compound & symmetry & system & functional & calculated band gap [eV] \\
\hline
ordered Sr$_{1.5}$Ca$_{1.5}$Zn & No. 47 & superlattice period 1 + 1 & DFT-LDA & 0.00 \\
TaZrInAl & No. 99 & - & WC & 0.00 \\
FrKAg$_2$Te$_2$ & No. 164 & - & HSE & 1.25 \\
Ba2AlGaSn2H2 & P3m1 & 2 + 2 superlattice & HSE03 & 0.87 \\
CoNiGa$_2$ & No. 123 & superlattice period 4 + 4 & HSE & 0.00 \\
monoclinic Al2TeSSe & Cc, monoclinic & - & sX-LDA & 2.90 \\
MnCo$_2$Ga$_4$ & No. 123 & - & DFT-LDA & 0.00 \\
ordered Sn$_{0.5}$Ge$_{0.5}$O$_2$ & No. 51 & superlattice period 2 + 2 & PBEsol+D3 & 1.07 \\